First-principles data

Within RPA@r2SCAN, CaZnMo2O8 (space group I-4) (remark: doubtful: the cell and its end members may not have kept one structure) is found to have a mixing energy relative to CaMoO4 and ZnMoO4 in the I41/a structure of 28.28 meV atom⁻¹.